First-principles data

At the DFT-r2SCAN level, ZrSnSb (P4/nmm) shows a Sn–Sn nearest-neighbor distance of 2.85 angstrom and a Zr–Sb nearest-neighbor distance of 3.03 angstrom.